compound; theory; remark; Φ_m,eff [eV]
Re3Pd/amorphous Al2O3 stack; DFT (r2SCAN); "a learned potential made the glass; this method failed a lab check: effective work function on HfO₂"; 4.296
crystalline TaAlN2 on amorphous ZrO2 with 2 O/nm² between them; DFT (r2SCAN); "a learned potential made the glass; this method failed its lab check"; 3.896
crystalline TaC/amorphous ZrO2 stack, with 4.5 O/nm² at the interface; DFT (r2SCAN); "a learned potential made the glass; this method failed its lab check"; 5.101
crystalline V on amorphous HfSiO4 with 7 O/nm² between them; DFT (r2SCAN); "a learned potential made the glass; this method failed its lab check"; 4.319